{"formula": "α-cristobalite SiO2(101) with 4.9 single silanols per nm²", "case": "N atom (in C6H19N3OTa; bonded to 2 C and Ta; N-C 1.46 Å, N-Ta 1.98 Å; one of 2 alike) of the adsorbed product of the step O-Ta(NMe2)4* + H2O → O-Ta(NMe2)3(OH)* + HNMe2 (earlier: Ta(NMe2)5 binds at O-H and loses NMe2 as HNMe2), coverage 0.61 per nm²", "xc": "HSE06 ΔSCF on r²SCAN+rVV10 geometries", "remark": "not checked against measurements; the product may have lower forms", "core-level N 1s binding-energy shift (relative to N bonded to 2 C and Ta in gaseous Ta(NMe2)5, the mean over its unlike such atoms) [eV]": 1.17}